## amorphous InGaZnO4, Ga atom (bonded to 4 O; 2.30 Å from the defect) at an O vacancy (charge +2; the missing O was bonded to 1 In, 2 Ga and 1 Zn; nearest metals Ga at 2.3 Å, In at 2.4 Å, Ga at 2.5 Å, Ga at 2.8 Å and Zn at 2.9 Å)
r2SCAN results
remark: such values missed their lab check; a learned potential made the glass
nuclear quadrupole coupling constant C_Q of ⁷¹Ga: 38.2 MHz
asymmetry parameter η of the electric field gradient tensor: 0.22

## amorphous multicomponent oxide with In, Ga and Zn cations in a mole ratio of 1:2:1, Ga atom (bonded to 4 O and 1 H; to 4 O without the defect; 1.95 Å from the defect) at an O vacancy holding two H (charge 0; as two H on metals; the missing O was bonded to 3 In; nearest metals In at 2.1 Å, In at 2.1 Å, In at 2.1 Å, Ga at 3.2 Å and Zn at 3.7 Å)
r2SCAN results
remark: such values missed their lab check; a learned potential made the glass; the sign means little, as η is near 1
nuclear quadrupole coupling constant C_Q of ⁷¹Ga: -15.0 MHz
asymmetry parameter η of the electric field gradient tensor: 0.91

## amorphous multicomponent oxide with In, Ga and Zn cations in a mole ratio of 1:4:1, Ga atom (bonded to 5 O; 3.72 Å from the defect) at an O vacancy (charge +2; the missing O was bonded to 1 In and 2 Ga; nearest metals In at 2.2 Å, Ga at 2.7 Å, Ga at 2.8 Å, In at 3.3 Å and Ga at 3.5 Å)
HSE06 on r2SCAN geometries results
remark: such values missed their lab check; a learned potential made the glass
nuclear quadrupole coupling constant C_Q of ⁷¹Ga: -14.4 MHz

## amorphous Ga2O3, Ga atom (bonded to 4 O; 2.59 Å from the defect) at an O vacancy (charge 0; the missing O was bonded to 3 Ga; nearest metals Ga at 1.1 Å, Ga at 1.7 Å, Ga at 2.6 Å, Ga at 3.1 Å and Ga at 3.5 Å)
LAK on r2SCAN geometries results
remark: such values missed their lab check; a learned potential made the glass
nuclear quadrupole coupling constant C_Q of ⁷¹Ga: 30.5 MHz

## amorphous multicomponent oxide with In, Ga and Zn cations in a mole ratio of 1:1:2, Ga atom (bonded to 4 O; 2.64 Å from the defect) at an O vacancy (charge +2; the missing O was bonded to 1 Ga and 2 Zn; nearest metals Zn at 1.9 Å, Zn at 2.1 Å, Ga at 2.6 Å, Ga at 3.1 Å and Zn at 3.2 Å)
HSE06 on r2SCAN geometries results
remark: such values missed their lab check; a learned potential made the glass
nuclear quadrupole coupling constant C_Q of ⁷¹Ga: 20.5 MHz

## non-crystalline Ga-Zn oxide of metal composition Ga:Zn = 1:1, Ga atom (bonded to 4 O; 2.63 Å from the defect) at interstitial H (charge +1; as a hydroxyl; nearest metals Ga at 2.3 Å, Zn at 2.3 Å, Ga at 2.4 Å, Ga at 2.6 Å and Zn at 2.8 Å)
HSE06 on r2SCAN geometries results
remark: such values missed their lab check; a learned potential made the glass
nuclear quadrupole coupling constant C_Q of ⁷¹Ga: -17.1 MHz

## non-crystalline In-Ga oxide of metal composition In:Ga = 1:1, Ga atom (bonded to 5 O; 3.83 Å from the defect) at an O vacancy holding two H (charge +2; as one H on metal and a hydroxyl; the missing O was bonded to 1 In and 2 Ga; nearest metals Ga at 1.6 Å, In at 2.1 Å, Ga at 2.7 Å, Ga at 3.0 Å and In at 3.2 Å)
HSE06 on r2SCAN geometries results
remark: such values missed their lab check; a learned potential made the glass
nuclear quadrupole coupling constant C_Q of ⁷¹Ga: -16.7 MHz

## amorphous multicomponent oxide with In, Ga and Zn cations in a mole ratio of 4:1:1, Ga atom (bonded to 4 O at 1.81 to 1.90 Å), defect-free, quenched sample 3
r2SCAN results
remark: such values missed their lab check; a learned potential made the glass
nuclear quadrupole coupling constant C_Q of ⁷¹Ga: -16.0 MHz
asymmetry parameter η of the electric field gradient tensor: 0.45

## amorphous Ga-Zn oxide (Ga:Zn = 5:1), Ga atom (bonded to 5 O; 3.21 Å from the defect) at an O vacancy (charge 0; the missing O was bonded to 3 Ga; nearest metals Ga at 1.4 Å, Ga at 1.5 Å, Ga at 2.1 Å, Ga at 3.2 Å and Ga at 3.3 Å)
r2SCAN results
remark: such values missed their lab check; a learned potential made the glass
nuclear quadrupole coupling constant C_Q of ⁷¹Ga: 21.7 MHz
asymmetry parameter η of the electric field gradient tensor: 0.81

## non-crystalline In-Ga oxide of metal composition In:Ga = 1:5, Ga atom (bonded to 4 O; 3.71 Å from the defect) at interstitial H (charge -1; as a hydroxyl; nearest metals Ga at 2.4 Å, Ga at 2.4 Å, In at 2.5 Å, In at 2.6 Å and Ga at 3.0 Å)
HSE06 on r2SCAN geometries results
remark: such values missed their lab check; a learned potential made the glass; metals trap two of the electrons, and in HSE06 such forms are almost never as stable as charge +1
nuclear quadrupole coupling constant C_Q of ⁷¹Ga: 15.1 MHz

## amorphous In-Ga-Zn oxide (In:Ga:Zn = 2:1:1), Ga atom (bonded to 4 O at 1.81 to 1.88 Å), defect-free, quenched sample 1
HSE06 on r2SCAN geometries results
remark: such values missed their lab check; a learned potential made the glass
nuclear quadrupole coupling constant C_Q of ⁷¹Ga: 12.0 MHz

## amorphous multicomponent oxide with In, Ga and Zn cations in a mole ratio of 3:2:1, Ga atom (bonded to 4 O; 3.75 Å from the defect) at an O vacancy holding one H (charge +1; as H on metal; the missing O was bonded to 2 In and 1 Zn; nearest metals In at 1.9 Å, Zn at 2.3 Å, In at 2.6 Å, Ga at 2.9 Å and Ga at 3.3 Å)
LAK on r2SCAN geometries results
remark: such values missed their lab check; a learned potential made the glass; includes a lasting rearrangement of the glass
nuclear quadrupole coupling constant C_Q of ⁷¹Ga: 26.2 MHz

## amorphous In-Ga-Zn oxide (In:Ga:Zn = 1:3:2), Ga atom (bonded to 4 O at 1.83 to 1.90 Å) (the lower in coupling of 2 such), defect-free, quenched sample 1
HSE06 on r2SCAN geometries results
remark: such values missed their lab check; a learned potential made the glass
nuclear quadrupole coupling constant C_Q of ⁷¹Ga: -23.0 MHz

## non-crystalline Ga-Zn oxide of metal composition Ga:Zn = 1:2, Ga atom (bonded to 4 O; 3.49 Å from the defect) at interstitial H (charge -1; as a hydroxyl; nearest metals Ga at 2.4 Å, Zn at 2.5 Å, Zn at 2.5 Å, Zn at 2.6 Å and Zn at 3.0 Å)
LAK on r2SCAN geometries results
remark: such values missed their lab check; a learned potential made the glass; it may ionize in a larger cell; metals trap two of the electrons, and in HSE06 such forms are almost never as stable as charge +1
nuclear quadrupole coupling constant C_Q of ⁷¹Ga: 24.7 MHz

## amorphous Ga-Zn oxide (Ga:Zn = 2:1), Ga atom (bonded to 4 O at 1.82 to 1.93 Å), defect-free, quenched sample 1
r2SCAN results
remark: such values missed their lab check; a learned potential made the glass; the sign means little, as η is near 1
nuclear quadrupole coupling constant C_Q of ⁷¹Ga: 22.5 MHz
asymmetry parameter η of the electric field gradient tensor: 0.92

## amorphous In-Ga oxide (In:Ga = 2:1), Ga atom (bonded to 5 O; 2.57 Å from the defect) at interstitial H (charge -1; as H on metal; nearest metals In at 1.9 Å, In at 1.9 Å, Ga at 2.5 Å, Ga at 2.6 Å and In at 3.2 Å)
r2SCAN results
remark: such values missed their lab check; a learned potential made the glass; usually not the lowest form at this charge; includes a lasting rearrangement of the glass
nuclear quadrupole coupling constant C_Q of ⁷¹Ga: -12.4 MHz
asymmetry parameter η of the electric field gradient tensor: 0.37

## amorphous multicomponent oxide with In, Ga and Zn cations in a mole ratio of 2:3:1, Ga atom (bonded to 4 O at 1.81 to 1.91 Å), defect-free, quenched sample 1
LAK on r2SCAN geometries results
remark: such values missed their lab check; a learned potential made the glass; the sign means little, as η is near 1
nuclear quadrupole coupling constant C_Q of ⁷¹Ga: 9.8 MHz

## amorphous In-Ga-Zn oxide (In:Ga:Zn = 1:3:6), Ga atom (bonded to 4 O; 3.75 Å from the defect) at an O vacancy (charge 0; the missing O was bonded to 1 Ga and 2 Zn; nearest metals Zn at 1.6 Å, Ga at 1.6 Å, Zn at 2.2 Å, Zn at 2.6 Å and Ga at 3.3 Å)
r2SCAN results
remark: such values missed their lab check; a learned potential made the glass
nuclear quadrupole coupling constant C_Q of ⁷¹Ga: -9.1 MHz
asymmetry parameter η of the electric field gradient tensor: 0.62

## amorphous multicomponent oxide with In, Ga and Zn cations in a mole ratio of 2:2:1, Ga atom (bonded to 5 O; 2.97 Å from the defect) at interstitial H (charge -1; as H on metal; nearest metals In at 2.0 Å, Ga at 2.1 Å, In at 2.2 Å, Ga at 2.6 Å and Ga at 3.0 Å)
r2SCAN results
remark: such values missed their lab check; a learned potential made the glass; usually not the lowest form at this charge; the sign means little, as η is near 1
nuclear quadrupole coupling constant C_Q of ⁷¹Ga: -7.0 MHz
asymmetry parameter η of the electric field gradient tensor: 0.95

## amorphous multicomponent oxide with In, Ga and Zn cations in a mole ratio of 1:1:4, Ga atom (bonded to 4 O; 3.26 Å from the defect) at interstitial H (charge -1; as H on metal; nearest metals In at 1.8 Å, Ga at 2.4 Å, Zn at 2.6 Å, Zn at 2.7 Å and Ga at 3.3 Å)
r2SCAN results
remark: such values missed their lab check; a learned potential made the glass; usually not the lowest form at this charge
nuclear quadrupole coupling constant C_Q of ⁷¹Ga: 13.6 MHz
asymmetry parameter η of the electric field gradient tensor: 0.53